gaseous GeF(hmds), name: (bis(trimethylsilyl)amido)fluorogermanium by ωB97X-D3(BJ) => Ge-F internuclear distance 1.782 Å, Ge-N internuclear distance 1.830 Å, θ(F–Ge–N) 98 degrees